Simulation summary

We ran RPBE//rev-vdW-DF2 on CH₃(ads) on Ru(0001) at a preadsorbed 1,5-COD coverage of 1.3 nm⁻² (1.59 nm² cell, cod: 1,5-cyclooctadiene) (remark: the same calculation in rev-vdW-DF2 missed its lab check on clean surfaces) and found that its adsorption energy (negative if bound) is -1.53 eV.
We ran BEEF-vdW on rescaled rev-vdW-DF2 geometries on outward N diffusion at the mixed Si/Ti-terminated (131) surface of C54-TiSi₂ (axes a < b < c, the most weakly bound atom of an adsorbed layer of 5.4 N atoms/nm² (4 per cell), with the others left on the surface, from its most stable site 2.15 to 4.3 Å deep to that up to 2.15 Å deep) (remark: not checked against measurements) and found that its overall barrier (without zero-point energy) is 1.29 eV.
When interstitial Y in a-C:H (36 at.% H) (charge state +1, averaged over cells) is calculated with r²SCAN (remark: not checked against measurements; the glass is a bond-switching model; may be too low, as a lower state was found; a lower path may be missing; an electronic state is unsure), the barrier to migrate 10 Å from its lowest site is 2.68 eV.
When an O atom (bonded to 3 In and 1 Zn; 2.65 Å from the defect) at an O vacancy holding one H (charge -1; as H on metal; the missing O was bonded to 3 In and 1 Ga; nearest metals Ga at 2.0 Å, In at 2.3 Å, In at 2.3 Å, In at 2.4 Å and Ga at 2.8 Å) in amorphous In-Ga-Zn oxide (In:Ga:Zn = 2:3:1) is calculated with r²SCAN (remark: such values missed their lab check; a learned potential made the glass; it may ionize in a larger cell; metals trap two of the electrons, and in HSE06 such forms are almost never as stable as charge +1; includes a lasting rearrangement of the glass), the quadrupole coupling C_Q of ¹⁷O is -3.90 MHz and the field-gradient asymmetry η is 0.19.
When an O atom (bonded to 2 In and 2 Zn; 2.97 Å from the defect) at interstitial H (charge -1; as H on metal; nearest metals Zn at 1.6 Å, Zn at 1.9 Å, In at 2.0 Å, Zn at 2.2 Å and In at 3.4 Å) in amorphous oxide with a metal composition of In:Ga:Zn = 5:1:6 is calculated with r²SCAN (remark: not checked against measurements; a learned potential made the glass; usually not the lowest form at this charge; without the cell's charged background, about 0.2 eV higher per unit of positive charge; with the core hole its sign may differ), the initial-state O 1s binding-energy shift (relative to its element's mean in the defect-free film) is -0.17 eV and the initial-state O 1s binding-energy shift (relative to the same atom without the defect) is -0.02 eV.
We ran r²SCAN on r²SCAN+rVV10 geometries on a Cl atom (bonded to W, and to Ir of the surface; Cl-W 2.55 Å, Cl-surface Ir 2.40 Å; one of 2 alike) of intact adsorbed WOCl4 on Ir(111) (clean surface) (at a coverage of 0.98/nm²) (remark: partly dissociated, with a bond stretched by over 18%; at best metastable, as a reacted form is lower) and found that its Bader charge of Cl (ground state) is -0.44 e, its Bader charge of Cl (with the core hole, counting its charge) is 0.02 e, its adsorbate's gain of Bader electrons with the core hole (which overstates the charge transfer) is 0.69 and its range of the initial-state Cl 2p3/2 shifts over the like atoms (highest less lowest) is 0.44 eV.
We ran r²SCAN on r²SCAN+rVV10 geometries on a C atom (bonded to 3 H and N; one of 6 alike) of intact adsorbed SiH(NMe2)3 on bare W(110) (coverage 0.88 per nm²) (remark: at best metastable, as a reacted form is lower) and found that its Bader charge of C (ground state) is 0.29 e, its Bader charge of C (with the core hole, counting its charge) is -0.81 e, its adsorbate's gain of Bader electrons with the core hole (which overstates the charge transfer) is 0.56 and its range of the initial-state C 1s shifts over the like atoms (highest less lowest) is 0.05 eV.
When the aqueous ([Sn(C₆H₄O₂)(OH)₃(H₂O)]⁻ + 2 H⁺)/([Sn(C₆H₄O₂)(OH)]⁻ + 3 H₂O) half-cell (n = 2) (ligand, in any protonation state: catecholate) is calculated with ωB97M-V/SMD//B3LYP-D4 with 12 explicit outer waters plus a DLPNO-CCSD(T) correction found without them (remark: the method's mean absolute error on like measurements is 0.08 V), the standard reduction potential vs SHE is 0.01 V.
We ran transition-state theory on r²SCAN+rVV10 on the reaction Si-O + HBr → Si-Br + H-O of one molecule with one Si-O bond in carbon-doped oxide (SiCOH) with one CH3 for every three Si (amorphous Si₃₀C₁₀O₅₅H₃₀ model) (for cleavage of one 1.62 Å bond selected for a low transition-state energy, where the attacked Si has 4 O neighbors and the departing O has 2 Si neighbors, with an Si–O–Si angle of 122°) (remark: not checked against measurements; the glass is a bond-switching model; rough, as the saddle's unstable mode wasn't resolved; the attacked bond doesn't fully break; no tunnelling or back reaction) and found that its log10 of the prefactor in s⁻¹ (including the zero-point term, 25 °C) is 11.3, its log10 of the rate constant in s⁻¹ (once the molecule is beside the bond, 400 °C) is 3.2, its log10 of the rate per bond in s⁻¹ (in equilibrium with the gas at 1 bar, 400 °C) is -0.6, its log10 of the prefactor in s⁻¹ (including the zero-point term, 400 °C) is 11.4, its log10 of the rate constant in s⁻¹ (once the molecule is beside the bond, 900 °C) is 6.7 and its log10 of the rate per bond in s⁻¹ (in equilibrium with the gas at 1 bar, 900 °C) is 1.9.
We ran PBEsol on r²SCAN geometries on an extra Ni atom in H-free amorphous silicon oxycarbide with 9% C (mean of per-cell minimum-energy sites) (remark: not checked against measurements; the glass is a bond-switching model) and found that its transition level above valence band (+2/+1) is 0.34 eV, its transition level above valence band (+1/0) is 1.53 eV and its transition level above valence band (0/-1) is 3.74 eV.
We ran r²SCAN on an O atom (bonded to 3 In; 3.60 Å from the defect) at interstitial H (charge -1; as H on metal; nearest metals In at 1.8 Å, Zn at 2.6 Å, In at 3.1 Å, Zn at 3.1 Å and Zn at 3.1 Å) in amorphous In-Zn mixed oxide with a molar In-to-Zn ratio of 1:1 (remark: such values missed their lab check; a learned potential made the glass; usually not the lowest form at this charge) and found that its quadrupole coupling C_Q of ¹⁷O is 6.35 MHz and its field-gradient asymmetry η is 0.27.
When the reaction Cu(CH3)* + H* → Cu* + CH4* on Al/Cu-terminated η2-CuAl(001) (axes b < c < a) is calculated with optB88-vdW//rev-vdW-DF2 (remark: this method puts whole depositions too far uphill), the reaction energy (each species adsorbed separately) is 0.19 eV.